DFT results

cubic NiAl intermetallic in Pm-3m, no. 221, Zn randomly substituted for Al, 11.8 per 100 lattice sites, or 24% of the Al sites, atoms at rest, averaged over directions by PBEsol + Kubo-Greenwood → residual resistivity ρ_0 3.3 micro-ohm cm, ρ_res/c (c = defect concentration) 0.28 μΩ cm per % of sites
Ta30Si45C25 in amorphous form, melt-quenched, atoms at rest by PBEsol + Kubo-Greenwood (remark: the same calculation in r2SCAN missed its lab check on glasses; glasses richer in Si come out far too low; some light atoms bonded to each other; not fully relaxed; a learned potential made the glass) → residual resistivity 196 micro-ohm cm
Ti36Al54O10 in amorphous form, melt-quenched, atoms at rest by PBEsol + Kubo-Greenwood (remark: the same calculation in r2SCAN missed its lab check on glasses; a learned potential made the glass) → residual resistivity 193 micro-ohm cm
NiSi2 in Fm-3m, randomly placed Cl atoms on Si sites, 12.1 per 100 lattice sites, or 18% of the Si sites, atoms at rest, averaged over directions by LDA + Kubo-Greenwood on PBEsol geometries (remark: the lattice partly rebuilt itself on relaxing; a cell changed shape, which a film might not allow) → residual resistivity ρ_0 203 micro-ohm cm, ρ_res/c (c = defect concentration) 17 μΩ cm per % of sites
cubic Al in Fm-3m, no. 225, Ni randomly substituted for Al, 2.9 per 100 lattice sites, atoms at rest, averaged over directions by r2SCAN + Kubo-Greenwood on PBEsol geometries → residual resistivity ρ_0 4.6 micro-ohm cm, ρ_res/c (c = defect concentration) 1.6 μΩ cm per % of sites
cubic Mo in Im-3m, no. 229, F randomly substituted for Mo, 3.0 per 100 lattice sites, atoms at rest, averaged over directions by PBEsol + Kubo-Greenwood (remark: many defects may have changed form on relaxing) → residual resistivity ρ_0 28.4 micro-ohm cm, ρ_res/c (c = defect concentration) 9.5 μΩ cm per % of sites
amorphous Ti60Al15O25, melt-quenched, atoms at rest by PBEsol + Kubo-Greenwood (remark: the same calculation in r2SCAN missed its lab check on glasses; a learned potential made the glass) → residual resistivity 223 micro-ohm cm
Ti36Si24O40 in amorphous form, melt-quenched, atoms at rest by PBEsol + Kubo-Greenwood (remark: the same calculation in r2SCAN missed its lab check on glasses; the true value may be far higher, owing to localization; glasses richer in Si come out far too low; its elements have begun to separate, so it may depend on the cell's size; a learned potential made the glass) → residual resistivity 355 micro-ohm cm
Ta60C15N25 in amorphous form, melt-quenched, atoms at rest by PBEsol + Kubo-Greenwood (remark: the same calculation in r2SCAN missed its lab check on glasses; a learned potential made the glass) → residual resistivity 215 micro-ohm cm
Mo36Si24N40 in amorphous form, melt-quenched, atoms at rest by PBEsol + Kubo-Greenwood (remark: the same calculation in r2SCAN missed its lab check on glasses; the true value may be far higher, owing to localization; glasses richer in Si come out far too low; quenched so fast that a real film may be bonded otherwise; a learned potential made the glass) → residual resistivity 372 micro-ohm cm
amorphous Ti54Al36O10, melt-quenched, atoms at rest by PBEsol + Kubo-Greenwood (remark: the same calculation in r2SCAN missed its lab check on glasses; a learned potential made the glass) → residual resistivity 201 micro-ohm cm
amorphous Ti54Al36C10, melt-quenched, atoms at rest by PBEsol + Kubo-Greenwood (remark: the same calculation in r2SCAN missed its lab check on glasses; some light atoms bonded to each other; a learned potential made the glass) → residual resistivity 199 micro-ohm cm
Ti48Si12C40 in amorphous form, melt-quenched, atoms at rest by PBEsol + Kubo-Greenwood (remark: the same calculation in r2SCAN missed its lab check on glasses; some light atoms bonded to each other; a learned potential made the glass) → residual resistivity 224 micro-ohm cm